Pca2_1 HfO2 (001) slab in vacuum (2 cation layers), P ∥ c, OH⁻(ads) on the P+ face and H⁺(ads) on the P− face, 1 of each per 26 Å² cell by r2SCAN+rVV10 (remark: not checked against measurements) -> mean cation–O bond length for 2-coordinate O on the negatively polarized surface 1.98 Å, mean QTAIM charge of O coordinated by 2 cations at the negative-polarization surface -1.23 e, mean cation–O bond length for 3-coordinate O on the negatively polarized surface 2.13 Å, mean QTAIM charge of O coordinated by 3 cations at the negative-polarization surface -1.33 e, mean cation–O bond length for 4-coordinate O on the negatively polarized surface 2.14 Å, mean QTAIM charge of O coordinated by 4 cations at the negative-polarization surface -1.32 e
Pca2_1 ZrO2 (111) slab in vacuum (3 cation layers), polar axis along c, clean surfaces by r2SCAN+rVV10 (remark: not checked against measurements) -> average bond length of 2-fold coordinated O at the positive polar surface 2.03 Å, average Bader charge on O atoms bonded to 2 cations at the positively polarized surface -1.29 e, average bond length of 3-fold coordinated O at the positive polar surface 2.15 Å, average Bader charge on O atoms bonded to 3 cations at the positively polarized surface -1.34 e, average bond length of 4-fold coordinated O at the positive polar surface 2.19 Å, average Bader charge on O atoms bonded to 4 cations at the positively polarized surface -1.35 e
unsupported 6-cation-layer Hf0.5Zr0.5O2 (001) slab cleaved from the tetragonal P42/nmc phase, indices in the a, b, c = 3.6, 3.6, 5.2 Å setting, Hf/Zr alternating plane by plane, after adsorption of 4 H2O per side per 26 Å² cell by r2SCAN+rVV10 (remark: not checked against measurements; the film left that phase as it relaxed, and what it became depends on the search) -> mean d(M–O_2c) at the surface 2.02 Å, mean QTAIM charge of surface O with 2 nearest-neighbour cations -1.27 e, mean d(M–O_3c) at the surface 2.13 Å, mean QTAIM charge of surface O with 3 nearest-neighbour cations -1.34 e, ⟨M–OH⟩ bond length for surface OH shared by 2 metal centers 2.18 Å, mean net Bader charge of OH bridging 2 cations at the surface -0.70 e